First-principles data

1. GaAlNAs in Pmm2, C substituting for N, 25% C: DFT (r2SCAN) DOS within ~0.4 eV of EF 0.150 states/eV per atom
2. trigonal SnSi₅ in No. 164: PW91 DOS within ~0.4 eV of EF 0.098 states/eV per atom
3. CuPt-type Ga₂AsSb: DFT (LDA) DOS within ~0.4 eV of EF 0.055 states/eV per atom
4. orthorhombic WMo₄C₅ in No. 38: optB88-vdW DOS within ~0.4 eV of EF 0.205 states/eV per atom
5. rhombohedral CoNiSi₄ in No. 166, neutral Ni vacancy (VNi), 24 atoms per supercell: LAK DOS within ~0.4 eV of EF 0.212 states/eV per atom
6. rhombohedral copper gallium sulfide (CuGaS₂) in No. 166, neutral Cu vacancy (VCu), 28 atoms per supercell: DFT (LDA) DOS within ~0.4 eV of EF 0.409 states/eV per atom
7. trigonal In₂GaTe₃ in No. 164, I replacing Te (ITe) (next to 6 In), on 1 of 12 sublattice sites: DFT (r2SCAN) DOS within ~0.4 eV of EF 0.404 states/eV per atom
8. orthorhombic Zr₂SiGe in No. 31, Ga replacing Si (GaSi), 25% Ga doping: WC DOS within ~0.4 eV of EF 0.338 states/eV per atom
9. hexagonal NbMoCo₆ in No. 187: DFT (r2SCAN) (remark: doubtful: a missing or small moment may come from starting with too little spin, or none) DOS within ~0.4 eV of EF 0.875 states/eV per atom
10. MnNiGe in P63/mmc, Al substituting for Ge, under -2% of biaxial strain in the (0001) plane (on the ordered crystal's own axes), 25% Al: SCAN DOS within ~0.4 eV of EF 0.465 states/eV per atom, DOS spin polarization near EF -34.36 %, total magnetization of the cell 15.06 μB, maximum atom-resolved spin moment 3.662 μB
11. monoclinic Sn₂Cu₅Te₇ in No. 5, In replacing Cu (InCu) (site 2 of 3), 20% In doping: DFT (PBE) DOS within ~0.4 eV of EF 0.317 states/eV per atom
12. cubic Ba₄As₃ in No. 220, neutral As vacancy (VAs), 28 atoms per supercell: DFT (PBEsol) DOS within ~0.4 eV of EF 0.289 states/eV per atom
13. monoclinic TiNbSi₄ in No. 5, Ta replacing Ti (TaTi), on 1 of 5 sublattice sites: DFT (PBE) DOS within ~0.4 eV of EF 0.413 states/eV per atom
14. rhombohedral Al₂CS in No. 160, P replacing S (PS), 25% P doping: DFT (LDA) DOS within ~0.4 eV of EF 0.192 states/eV per atom
15. TaNbN2 in P3m1: DFT (PBEsol) DOS within ~0.4 eV of EF 0.191 states/eV per atom
16. LuReNiAl in F-43m: DFT (PBE) DOS within ~0.4 eV of EF 0.784 states/eV per atom
17. monoclinic Ni₃Al₅ in No. 12, Ga replacing Al (GaAl) (next to 7 Al and 5 Ni), on 1 of 20 sublattice sites: DFT (PBE) DOS within ~0.4 eV of EF 0.410 states/eV per atom
18. TaNbCN in R3m, neutral C-on-N antisite, 28-atom cell: DFT (PBEsol) DOS within ~0.4 eV of EF 0.327 states/eV per atom
19. hexagonal ScSn₃ in No. 194, neutral interstitial C (Cᵢ), 24 atoms per supercell: DFT (r2SCAN) DOS within ~0.4 eV of EF 0.509 states/eV per atom
20. cubic Li₂RhGa in No. 216, Ir replacing Rh (IrRh), on 1 of 8 sublattice sites: DFT (r2SCAN) DOS within ~0.4 eV of EF 0.306 states/eV per atom
21. Ga3NAs2 in P3m1: PBE+D3(BJ) DOS within ~0.4 eV of EF 0.097 states/eV per atom
22. ZrTiSi4 in Pm: TPSS DOS within ~0.4 eV of EF 0.289 states/eV per atom
23. trigonal SnPtSe₄ in No. 164, Cl replacing Se (ClSe) (next to 3 Pt), on 1 of 16 sublattice sites: DFT (PBE) (remark: doubtful) DOS within ~0.4 eV of EF 0.244 states/eV per atom
24. trigonal NbMoS₄ in No. 164, neutral Nb vacancy (VNb), 36 atoms per supercell: GFN1-xTB (tight binding) DOS within ~0.4 eV of EF 0.488 states/eV per atom
25. rhombohedral Ti₄CN₃ in No. 166: DFT (PBEsol) DOS within ~0.4 eV of EF 0.359 states/eV per atom
26. trigonal PtSeTe in No. 156, Sb replacing Te (SbTe), 25% Sb doping: DFT (r2SCAN) DOS within ~0.4 eV of EF 0.234 states/eV per atom
27. InGaSe₃, two-dimensional crystal: rev-vdW-DF2 DOS within ~0.4 eV of EF 0.051 states/eV per atom
28. cubic LiMg₂Ga in No. 225: r²SCAN+rVV10 DOS within ~0.4 eV of EF 0.173 states/eV per atom
29. orthorhombic RuIr₂VO₈ in No. 35, neutral O vacancy (Vac_{O}) (site 3 of 4), 24 atoms per supercell: DFT (PBE) DOS within ~0.4 eV of EF 0.591 states/eV per atom, DOS spin polarization near EF 13.80 %, total magnetization of the cell 1.474 μB, maximum atom-resolved spin moment 0.632 μB
30. trigonal TiMo₇N₈ in No. 156, F replacing N (FN) (site 2 of 4), on 1 of 16 sublattice sites: DFT (r2SCAN) DOS within ~0.4 eV of EF 0.385 states/eV per atom
31. monoclinic PdNi₃Si₄ in No. 6, Zn replacing Ni (ZnNi) (site 3 of 3), 16.7% Zn doping: DFT (PBE) DOS within ~0.4 eV of EF 0.331 states/eV per atom
32. trigonal TaNbSi₂C₄ in No. 156: DFT (PBEsol) DOS within ~0.4 eV of EF 0.367 states/eV per atom